- single NO molecule on a suspended graphene membrane with one hydrogen-passivated pore (six atoms of one ring removed, 6 edge sites, one H per site): transition-state theory on HSE06-D3(BJ) on r²SCAN+rVV10 geometries (remark: not checked against measurements; a lower site may be missing; rough, by a factor of ten or more; no tunnelling) log10 of the rate of crossing the barrier through the sheet in s⁻¹ (per opening, from the gas at 1 bar, 25 °C) -22.8, log10 of the rate of crossing the barrier through the sheet in s⁻¹ (per opening, from the gas at 1 bar, 400 °C) -7.5
- one Cl atom on free-standing 1H-MoS2 monolayer containing one O_S substitution in the upper S sublayer: transition-state theory on RPBE-D3(0) on r²SCAN+rVV10 geometries (remark: not checked against measurements; bonds of the sheet break open; new bonds form within the sheet; the atom probably desorbs more easily than it passes; rough, by a factor of ten or more; no tunnelling) log10 of the rate of crossing the barrier through the sheet in s⁻¹ (from where it lands from above, 25 °C) -115.0, log10 of the rate of crossing the barrier through the sheet in s⁻¹ (from where it lands from above, 400 °C) -44.7
- one Ne atom on free-standing graphene with a four-atom hole (one C and its three neighbours): transition-state theory on RPBE-D3(0) on r²SCAN+rVV10 geometries (remark: not checked against measurements; rough, by a factor of ten or more; no tunnelling) log10 of the rate of crossing the barrier through the sheet in s⁻¹ (per opening, from the gas at 1 bar, 25 °C) -27.8, log10 of the rate of crossing the barrier through the sheet in s⁻¹ (per opening, from the gas at 1 bar, 400 °C) -8.9
- one F atom on free-standing graphene with a divacancy whose 4 rim atoms are replaced by O: transition-state theory on RPBE-D3(0) on r²SCAN+rVV10 geometries (remark: not checked against measurements; the atom probably desorbs more easily than it passes; rough, by a factor of ten or more; no tunnelling) log10 of the rate of crossing the barrier through the sheet in s⁻¹ (from where it lands, 25 °C) -60.6, log10 of the rate of crossing the barrier through the sheet in s⁻¹ (from where it lands, 400 °C) -19.7
- one O2 molecule on free-standing monolayer h-BN with a ten-atom hole (two fused rings) whose 8 rim atoms each carry one H, the relaxed defect's two sides differ, and one is called the upper: transition-state theory on rev-vdW-DF2 on r²SCAN+rVV10 geometries (remark: not checked against measurements; the molecule can also react with the sheet; rough, by a factor of ten or more; no tunnelling) log10 of the rate of crossing the barrier through the sheet in s⁻¹ (per opening, from the gas at 1 bar, 25 °C) 5.3, log10 of the rate of crossing the barrier through the sheet in s⁻¹ (per opening, from the gas at 1 bar, 400 °C) 6.2
- isolated silicon atom on freestanding graphene with a one-ring, six-atom nanopore whose 6 rim carbons are replaced by oxygen: transition-state theory on RPBE-D3(0) on r²SCAN+rVV10 geometries (remark: not checked against measurements; bonds of the sheet break open; assumes that the spin changes freely; rough, by a factor of ten or more; no tunnelling) log10 of the rate of crossing the barrier through the sheet in s⁻¹ (from where it lands, 25 °C) -35.3, log10 of the rate of crossing the barrier through the sheet in s⁻¹ (from where it lands, 400 °C) -8.3
- one Si atom on free-standing monolayer h-BN with a mono-H-terminated tetravacancy (one N and its three neighbours removed, 6 terminated rim atoms): transition-state theory on RPBE-D3(0) on r²SCAN+rVV10 geometries (remark: not checked against measurements; the atom probably desorbs more easily than it passes; assumes that the spin changes freely; rough, by a factor of ten or more; no tunnelling) log10 of the rate of crossing the barrier through the sheet in s⁻¹ (from where it lands, 25 °C) -10.1, log10 of the rate of crossing the barrier through the sheet in s⁻¹ (from where it lands, 400 °C) 2.1
- one C atom on free-standing monolayer 1H-MoS2 with two S vacancies, one in each face and as close as they can be: transition-state theory on RPBE-D3(0) on r²SCAN+rVV10 geometries (remark: not checked against measurements; only between two bound sites, not for getting free; rough, by a factor of ten or more; no tunnelling) log10 of the rate of crossing the barrier through the sheet in s⁻¹ (from where it lands, 25 °C) 4.5, log10 of the rate of crossing the barrier through the sheet in s⁻¹ (from where it lands, 400 °C) 9.3